{"compound": "RbKCsTiOF5", "space_group": "Imm2", "method": "PBEsol", "remark": "doubtful", "CBM effective mass [mₑ]": 7.01}
{"compound": "BaSrCu2S2F2", "space_group": "P4mm", "method": "r²SCAN", "CBM effective mass [mₑ]": 0.52}
{"compound": "ZnHfS2O", "space_group": "Cc", "method": "LDA", "CBM effective mass [mₑ]": 0.62}
{"compound": "Rb5AuO2Te", "space_group": "P4/mmm", "method": "r²SCAN", "CBM effective mass [mₑ]": 0.94}
{"compound": "MgTiRhGa", "space_group": "F-43m", "method": "TM", "CBM effective mass [mₑ]": 1.63}
{"compound": "Cu2ZnTiS2Se2", "space_group": "Fmm2", "method": "r²SCAN+SOC", "CBM effective mass [mₑ]": 1.17}
{"compound": "Sr2CdBi2", "space_group": "Cmc21", "method": "r²SCAN", "CBM effective mass [mₑ]": 0.05}
{"compound": "Tl2HSI", "space_group": "P4mm", "method": "LDA", "CBM effective mass [mₑ]": 0.31}
{"compound": "LaNbSe4", "space_group": "I41/a", "method": "TM", "CBM effective mass [mₑ]": 1.55}
{"compound": "Sb6O8S", "space_group": "R-3", "method": "LDA", "CBM effective mass [mₑ]": 0.77}
{"compound": "InGaAl2Sb4", "space_group": "Pmm2", "method": "vdW-DF-cx", "remark": "doubtful", "CBM effective mass [mₑ]": 0.12}
{"compound": "BeCdZn4S2TeSe3", "space_group": "P1", "method": "r²SCAN+D3(BJ)", "CBM effective mass [mₑ]": 0.17}